HSE gives NbS2 in P63/mmc a size of the largest magnetic moment inside any niobium atomic sphere of 0.45 μB.
r2SCAN+rVV10 predicts that C₈H₁₈ClLiN₂O₄ in Fdd2 has a bulk/shear modulus ratio of 2.23, a vl of 4.19 km s⁻¹, a transverse elastic wave velocity vt of 2.22 km s⁻¹, an average acoustic velocity of 2.48 km s⁻¹, a Debye temperature of 353 K and an amorphous limit of the lattice thermal conductivity of 1.1 W/m-K.
r2SCAN+rVV10 predicts that Ag₃In₂GaSe₆ in C2 has a formation energy of -0.5 eV atom⁻¹.
r²SCAN gives LaSi in Cmcm a net magnetic moment μ of 0.0 μB per atom.
r²SCAN gives LaMgRuIn₃ in Pmma a minimum lanthanum–ruthenium bond distance d_min of 2.60 Å, a minimum magnesium–ruthenium bond distance d_min of 2.69 Å and a minimum ruthenium–indium bond distance d_min of 2.85 Å.
r2SCAN+U shifted to the HSE06 gap gives LiLa₂CrO₆ in P-1 a calculated offset of the absorption onset above the band gap of 0.02 eV, a threshold energy for direct absorption of 10 per micrometer of 4.61 eV, a direct contribution to the absorption coefficient at 589 nm of 0.00 per μm and a theoretical maximum power conversion efficiency of a 0.5 μm thick solar cell from direct absorption of 9.0 %.
r²SCAN predicts that Cr₂MnAl in P4mm has a Drude plasma energy ħΩ_p of 3.45 eV, a root-mean-square Fermi velocity of 3.22 ×10⁵ m/s, a bulk resistivity × electron mean free path of 14.9 ×10⁻¹⁶ Ω m², a ħω_p,min of 2.22 eV, an ωp,max of 3.92 eV and a ρ0λ along the best axis of 12.0 ×10⁻¹⁶ Ω m².
r2SCAN+U predicts that Mn3O2F6 in P-1 has a formation energy of -2.5 eV atom⁻¹.